Relaxed structures from a DFT study of the aqueous cleavage of the Ga-O bond of Ga(OH)2(H2O)-OGa(OH)2(H2O) (a cluster model of Ga2O3) by two HF; 3 further explicit waters, its parts already together

They can include metastable forms and fragments. Learned potentials proposed many of the starting structures.

An intermediate (2 F, 2 Ga, 16 H and 10 O atoms, singlet), relaxed in B3LYP-D4 in a continuum of water:
30
pbc="F F F"
O -2.281 -0.945 1.933
Ga -1.91 -0.444 0.191
O -2.542 -1.442 -1.23
O -2.303 1.36 -0.08
O -0.018 -0.535 0.181
Ga 1.359 0.797 -0.181
O 0.052 2.321 0.115
O 1.776 0.769 1.812
O 2.687 -0.719 -0.511
F 2.693 2.046 -0.497
F 1.182 -2.649 -0.804
O -0.229 -1.577 -2.775
O 0.858 0.729 -2.159
O -0.323 0.319 3.338
H 0.219 3.07 -0.478
H -2.808 -2.337 -0.968
H 2.203 1.577 2.139
H -2.709 1.519 -0.946
H -0.929 2.049 -0.005
H 0.963 0.611 2.392
H 3.298 -0.853 0.231
H 2.174 -1.603 -0.642
H 0.31 -1.428 -0.107
H -1.112 -1.551 -2.331
H -3.192 -0.752 2.197
H 0.323 -2.103 -2.142
H 0.431 -0.147 -2.45
H 1.597 0.9 -2.764
H -0.692 1.151 3.671
H -1.077 -0.131 2.869

The products' complex (2 F, 2 Ga, 16 H and 10 O atoms, singlet), relaxed in B3LYP-D4 in a continuum of water:
30
pbc="F F F"
O -1.017 1.417 0.621
Ga -2.247 -0.007 0.613
O -2.007 -1.112 2.093
O -3.999 0.57 0.547
O -1.689 -1.02 -0.868
Ga 2.095 -0.006 -0.568
O 3.346 1.673 -0.527
O 0.843 -1.596 -0.474
O 0.713 1.247 -1.33
F 2.637 -0.404 -2.301
F 3.442 -0.941 0.307
O 1.41 0.591 1.3
O -0.832 0.091 -3.153
O 0.549 -1.815 2.209
H 2.897 2.5 -0.771
H -2.362 -0.72 2.905
H -0.119 -1.387 -0.698
H -4.129 1.222 -0.158
H 3.756 1.84 0.339
H 0.799 -1.911 0.465
H 0.23 0.867 -2.12
H -0.011 1.439 -0.661
H -2.207 -1.832 -0.973
H 0.497 0.991 1.216
H -1.396 2.257 0.918
H 1.261 -0.221 1.844
H -1.294 -0.335 -2.383
H -1.48 0.696 -3.544
H 0.746 -2.484 2.881
H -0.431 -1.609 2.27

The reactants' complex (2 F, 2 Ga, 16 H and 10 O atoms, singlet), relaxed in B3LYP-D4 in a continuum of water:
30
pbc="F F F"
O 0.86 -1.71 1.453
Ga -0.952 -1.405 1.178
O -1.589 0.008 2.217
O -1.886 -2.979 1.214
O -0.976 -0.623 -0.574
Ga -0.966 1.191 -0.984
O -1.82 1.915 0.565
O 0.853 1.765 -0.911
O -1.775 1.58 -2.554
F -0.832 4.162 1.268
F 1.078 4.129 0.016
O 0.141 -2.19 -2.313
O 2.39 0.221 0.419
O 1.798 -3.34 -0.509
H 1.076 -1.978 2.359
H -2.4 -0.217 2.698
H -2.838 -2.834 1.11
H -1.779 1.223 1.334
H -1.461 2.801 0.887
H 1.476 1.138 -0.38
H -1.547 2.467 -2.873
H -0.558 -1.213 -1.286
H 0.129 4.179 0.655
H 2.741 -3.15 -0.63
H 0.821 -2.636 -1.741
H 0.646 -1.69 -2.973
H 1.846 -0.508 0.833
H 3.017 -0.229 -0.168
H 0.992 2.705 -0.571
H 1.516 -2.781 0.26

The reactants' complex (2 F, 2 Ga, 16 H and 10 O atoms, singlet), relaxed in B3LYP-D4 in a continuum of water:
30
pbc="F F F"
O 1.727 -2.315 -0.086
Ga 1.425 -1.64 1.624
O 2.665 -1.912 2.941
O -0.31 -2.071 2.134
O 1.162 0.225 1.236
Ga -0.086 0.889 -0.128
O 0.791 -0.308 -1.468
O -0.954 2.24 1.076
O -1.475 -0.448 0.427
F -1.054 -0.355 -3.251
F 0.546 4.154 0.901
O -1.3 1.502 -1.62
O 1.195 2.367 -0.677
O -2.44 -1.829 -1.616
H 2.663 -2.498 -0.258
H 3.568 -1.766 2.623
H -0.382 3.111 1.125
H -0.511 -3.015 2.051
H 0.178 -0.513 -2.232
H -1.103 1.924 1.982
H -1.877 -0.976 -0.328
H -1.139 -1.12 1.1
H 1.268 0.824 1.991
H -2.222 1.625 -1.341
H 1.158 -1.161 -1.067
H -1.302 0.806 -2.374
H 2.124 2.097 -0.59
H 1.06 3.188 -0.07
H -3.39 -1.703 -1.761
H -1.987 -1.322 -2.343
